DFT results

Al$_3$Ga$_2$N$_5$ (R3m) by r2SCAN => harmonic mean of the directional hole effective masses 0.591 m0
CuNa$_5$Sb$_2$ (R$\bar{3}$m) by LDA => harmonic mean of the directional hole effective masses 0.404 m0
Ag$_2$AcBS$_4$ (I222) by rMGGAC => harmonic mean of the directional hole effective masses 0.491 m0
Ni$_2$MgO$_3$ (C2/m) by PBEsol (remark: doubtful) => harmonic mean of the directional hole effective masses 2.122 m0
LiHfPtAl (F-43m) by HLE17 => harmonic mean of the directional hole effective masses 0.538 m0
BiCaSe$_3$ (C2/m) by r2SCAN (remark: doubtful: two programs disagree under PBEsol) => harmonic mean of the directional hole effective masses 0.471 m0
PbCa$_3$F$_8$ (Pm$\bar{3}$m) by rMS-RPBEl => harmonic mean of the directional hole effective masses 2.372 m0, alloy formation enthalpy from the Fm$\bar{3}$m parent compounds CaF$_2$ and PbF$_2$ 13.24 meV atom⁻¹
Mg4SiGeO8 (I-4) by AM05 (remark: doubtful) => harmonic mean of the directional hole effective masses 4.361 m0
Cu2CdGeTeSSe2 (Cm) by r2SCAN (remark: doubtful: the gap is so narrow that the bands may be inverted) => harmonic mean of the directional hole effective masses 0.162 m0
lanthanum oxyorthosilicate (I4$_1$/amd) by PBEsol => harmonic mean of the directional hole effective masses 2.489 m0, polycrystalline shear modulus in the Voigt-Reuss-Hill approximation 51.50 GPa, aggregate Young's modulus Y (VRH) 135.8 GPa, elastic stiffness coefficient c$_{11}$ 221.9 GPa, elastic stiffness coefficient c$_{12}$ 103.8 GPa
CsH2I (Pmmn) by SCAN+rVV10 (remark: doubtful) => harmonic mean of the directional hole effective masses 1.654 m0
BiAgOSe (P4/nmm) by rMGGAC => harmonic mean of the directional hole effective masses 0.490 m0